DFT results

Mg2H2GeO5 (#44) by GGA-PBEsol -> electron effective mass 0.44 m₀
HfN (hafnium(III) nitride) (#194), -2% biaxial strain in the (0001) plane by PET-MAD-S 1.6 (machine-learned potential) -> softest optical mode frequency at q = 0 (negative if unstable) 140.6 cm-1